{"formula": "outward diffusion of F at the Ru/Si-terminated CsCl-type RuSi(110) surface", "case": "1.4 F/nm², most stable site at 2.15–4.3 Å depth → most stable site at depth ≤ 2.15 Å", "xc": "BEEF-vdW on rescaled rev-vdW-DF2 geometries", "remark": "not checked against measurements; the shallow and deep sites lie at nearly one depth", "overall activation energy (no ZPE) [eV]": 0.15}
{"formula": "fluorinated In2O3(111) surface of the bixbyite phase at a F coverage of 3.4 nm⁻²", "case": "ligand transfer F* + SiCl2(CH3)2 → Cl* + SiFCl(CH3)2, which hands Cl to a top In atom (originally bonded to 3 O and 3 F), lateral cell area of 1.78 nm²", "xc": "r2SCAN+rVV10", "remark": "this method missed its lab check on barriers; a more strongly bound state lies off this path; the reagent may bind far more strongly at the surface's O", "overall energy barrier, desorption included (largest energy rise from any state to any later state) [eV]": 0.78}
{"formula": "outward N diffusion at the Mo/Si-terminated (110) facet of tetragonal MoSi2", "case": "N adlayer at 9.3 at./nm² (5 at./cell), only the most weakly held atom starting below the surface, from its energetically preferred site within a depth of 2.15 Å to its preferred surface site", "xc": "BEEF-vdW on rescaled rev-vdW-DF2 geometries", "remark": "not checked against measurements; the layer reconstructs the surface, and other reconstructions may be lower; a whole plane shifted sideways, so it may depend on the slab's size", "overall activation energy (no ZPE) [eV]": 1.89}
{"formula": "H in-diffusion at γ-TiAl(110) with Al termination", "case": "indices of the four-atom cell, the most weakly bound atom of an adsorbed layer of 10.2 H atoms/nm² (7 per cell), with the others left on the surface, from its most stable site on the surface to that up to 2.15 Å deep", "xc": "BEEF-vdW on rescaled rev-vdW-DF2 geometries", "remark": "not checked against measurements", "overall activation energy (no ZPE) [eV]": 1.18}
{"formula": "inward diffusion of H at the W(100) surface", "case": "1.2 H atoms/nm², from its most stable site on the surface to that up to 2.15 Å deep", "xc": "r2SCAN+rVV10 on rescaled rev-vdW-DF2 geometries", "remark": "the same calculation in rev-vdW-DF2 missed its lab check", "overall activation energy (no ZPE) [eV]": 1.74}
{"formula": "inward transport of hydrogen atoms at the (10-11)-oriented ruthenium surface", "case": "10.6 at./nm² of adsorbed H (7 per simulation cell), weakest-bound atom migrating from the shallower (≤ 2.15 Å) to the deeper (2.15–4.3 Å) subsurface region, most stable site in each, others as surface spectators", "xc": "rev-vdW-DF2", "remark": "not checked against measurements", "overall activation energy (no ZPE) [eV]": 0.69, "ΔE_ZPE (transition state minus initial state) [eV]": 0.04, "attempt frequency at 300 °C [s⁻¹]": 9.2e+12}
{"formula": "α-cristobalite SiO2(101) at a hydroxyl coverage of 4.9 nm⁻² (one OH per silanol Si)", "case": "reaction O-H* + Sn(iPr)(NMe2)3 → O-Sn(iPr)(NMe2)2* + HNMe2 (first ligand exchange), periodic cell with a 1.63 nm² cross section", "xc": "r2SCAN+rVV10", "remark": "this method missed its lab check on barriers; no saddle was found; other bonds change too; the barrier from the intact adsorbed state is unknown", "overall activation energy (maximum energy increase from any state to any later state, including desorption) [eV]": 0.65}
{"formula": "inward migration of N at the PtSi(011) surface with Si termination", "case": "b < a < c setting, N coverage 1.3 nm⁻², lowest-energy site ≤ 2.37 Å deep → lowest-energy site 2.37–4.73 Å deep", "xc": "RPBE on rescaled rev-vdW-DF2 geometries", "remark": "not checked against measurements; a whole plane shifted sideways, so it may depend on the slab's size", "overall activation energy (no ZPE) [eV]": 1.34}
{"formula": "H-terminated Ge(110) with one H per top-layer Ge atom", "case": "etch step (*Ge)GeF3 + F(g) → *Ge• + GeF4(g) (F• breaking the last Ge-Ge back bond; once the site has reacted with 2 HF), lateral cell area of 1.36 nm²", "xc": "HSE06-D3(BJ)//r2SCAN+rVV10", "remark": "this method missed its lab check on barriers; no saddle was found; semilocal DFT tends to lower or remove radicals' barriers", "overall energy barrier, desorption included (largest energy rise from any state to any later state) [eV]": 0.31}
{"formula": "inward diffusion of H at the Ni-terminated δ-Ni2Si(100) surface", "case": "axes b < a < c, the most weakly bound atom of an adsorbed layer of 9.6 H atoms/nm² (5 per cell), with the others left on the surface, from its most stable site on the surface to that up to 2.15 Å deep", "xc": "BEEF-vdW on rescaled rev-vdW-DF2 geometries", "remark": "not checked against measurements; metastable, as a structure with two adatoms bonded lies lower", "overall activation energy (no ZPE) [eV]": 1.18}
{"formula": "β-Si3N4(0001) surface with 6.0 NH2/nm² and 6.0 NH/nm²", "case": "reaction N-H* + HfI4 → N-HfI3* + HI (first ligand exchange), 1.50 nm² slab cell", "xc": "ωB97M-V//r2SCAN+rVV10", "remark": "r2SCAN+rVV10 missed its lab check on barriers; a lower path may exist; the path ends above the lowest product, and the step's own rise may be far lower", "overall activation energy, largest rise from any state to a later one, with desorption included [eV]": 0.85}
{"formula": "hydroxylated monoclinic HfO2(001) with 7.6 bridging OH/nm²", "case": "reaction O-H* + MgCp2 → O-Mg(C5H5)* + CpH (first ligand exchange), 1.06 nm² slab cell", "xc": "HSE06-D3(BJ)//r2SCAN+rVV10", "remark": "r2SCAN+rVV10 missed its lab check on barriers; a higher saddle may lie on the way; the path ends above the lowest product, and the step's own rise may be far lower", "overall activation energy, largest rise from any state to a later one, with desorption included [eV]": 0.61}
{"formula": "outward hopping of atomic Cl at the Ti(0001) facet", "case": "1.9 Cl atoms/nm², from the most stable subsurface site within 2.15 Å of the surface to the most stable surface site", "xc": "r2SCAN+rVV10 on rescaled rev-vdW-DF2 geometries", "remark": "not checked against measurements; magnetic, but relaxed without spin", "overall activation energy (no ZPE) [eV]": 0.18}
{"formula": "fluorinated alpha-Al2O3(0001), 10.2 F/nm²", "case": "ligand transfer F* + BBr3 → Br* + BFBr2, which hands Br to a top Al atom (originally bonded to 2 O and 2 F), lateral cell area of 1.37 nm²", "xc": "RPBE//r2SCAN+rVV10", "remark": "r2SCAN+rVV10 missed its lab check on barriers; no saddle was found; the starting site has a lower form", "overall energy barrier, desorption included (largest energy rise from any state to any later state) [eV]": 0.60}
{"formula": "GaF3 (01-12) facet at its site of sixfold coordination", "case": "ligand transfer F* + TiCl4 → Cl* + TiFCl3, which hands Cl to a top Ga atom (originally bonded to 6 F), lateral cell area of 2.01 nm²", "xc": "r2SCAN+rVV10", "remark": "this method missed its lab check on barriers; a higher saddle may lie on the way; a more strongly bound state lies off this path; the saddle covers only part of the step; the saddle may be that of another motion", "overall energy barrier, desorption included (largest energy rise from any state to any later state) [eV]": 1.41}
{"formula": "outward migration of atomic nitrogen at the silicon-terminated (10-12) surface of NbSi2", "case": "N adlayer at 4.9 at./nm² (5 at./cell), only the most weakly held atom starting below the surface, from its energetically preferred site within a depth of 2.15 Å to its preferred surface site", "xc": "r2SCAN+rVV10 on rescaled rev-vdW-DF2 geometries", "remark": "not checked against measurements", "overall activation energy (no ZPE) [eV]": 0.70}
{"formula": "hydroxylated wurtzite ZnO(0001), with 5.6 bridging OH per nm²", "case": "reaction OH* + AcOH → OAc* + H2O (surface group's replacement), 1.08 nm² cell", "xc": "RPBE//r2SCAN+rVV10", "remark": "not checked against measurements; no saddle was found; the polar slab has an unscreened field; the product isn't quite the equation's", "overall activation energy, largest rise from any state to a later one, with desorption included [eV]": 0.65}
{"formula": "inward diffusion of O at the Al/Ru-terminated RuAl(110) surface", "case": "the most weakly bound atom of an adsorbed layer of 5.3 O atoms/nm² (4 per cell), with the others left on the surface, from its most stable site on the surface to that up to 2.15 Å deep", "xc": "BEEF-vdW on rescaled rev-vdW-DF2 geometries", "remark": "not checked against measurements", "overall activation energy (no ZPE) [eV]": 1.69}
{"formula": "4H-SiC(0001) with every top Si atom capped by one OH", "case": "reaction O-H* + Ti(NMe2)4 → O-Ti(NMe2)3* + HNMe2 (first ligand exchange), 0.98 nm² slab cell", "xc": "ωB97M-V//r2SCAN+rVV10", "remark": "r2SCAN+rVV10 missed its lab check on barriers; includes a rearrangement after desorption; on the hexagonally stacked one of this polytype's two terraces", "overall activation energy, largest rise from any state to a later one, with desorption included [eV]": 0.33}
{"formula": "inward transport of boron atoms at the (100)-oriented rhodium surface", "case": "B at 1.7 at./nm², from its strongest binding site on the surface to its strongest within 2.15 Å below it", "xc": "rev-vdW-DF2", "remark": "not checked against measurements", "overall activation energy (no ZPE) [eV]": 1.32, "ΔE_ZPE (transition state minus initial state) [eV]": -0.03, "attempt frequency at 300 °C [s⁻¹]": 1.1e+13}
{"formula": "outward diffusion of O at the Pd(111) surface", "case": "the most weakly bound atom of an adsorbed layer of 5.0 O atoms/nm² (3 per cell), with the others left on the surface, from its most stable site up to 2.15 Å deep to that on the surface", "xc": "RPBE on rescaled rev-vdW-DF2 geometries", "remark": "not checked against measurements", "overall activation energy (no ZPE) [eV]": 0.07}
{"formula": "HfF4 (100)", "case": "ligand transfer F* + TiCl4 → Cl* + TiFCl3, which hands Cl to a top Hf atom (originally bonded to 6 F; already with 1 Cl in place of as many F), lateral cell area of 1.52 nm²", "xc": "r2SCAN+rVV10", "remark": "this method missed its lab check on barriers; a lower path may exist; a more strongly bound state lies off this path; the barrier may be largely the molecule's release from another site", "overall energy barrier, desorption included (largest energy rise from any state to any later state) [eV]": 1.21}
{"formula": "β-ZrF4(-111)", "case": "ligand transfer F* + Al(CH3)3 → CH3* + AlF(CH3)2, which hands CH3 to a top Zr atom (originally bonded to 6 F), 1.80 nm² cell", "xc": "HSE06-D3(BJ)//r2SCAN+rVV10", "remark": "r2SCAN+rVV10 missed its lab check on barriers; a higher saddle may lie on the way; a lower path may exist; a more strongly bound state lies off this path", "overall energy barrier, desorption included (largest energy rise from any state to any later state) [eV]": 1.44}
{"formula": "amorphous Ta2O5 with 4.7 OH per nm²", "case": "etch step *Ta + *OH + HF(g) + H2O(g) → *Ta-F + H2O(g) + H2O(g) (HF turning OH into H2O, with H2O as the proton's relay), at a site with one Ta that starts bonded to O at 1.88, O at 1.89, O at 1.90, O at 1.91 and O at 2.05 Å, 1.27 nm² cell", "xc": "rev-vdW-DF2//r2SCAN+rVV10", "remark": "not checked against measurements; a better way to the gas may need less; one patch of a glass that a learned potential made; the saddle may be that of another motion; the surface is metastable, as it has a lower form", "overall activation energy (maximum energy rise from any state to any later state, desorption included) [eV]": 1.46}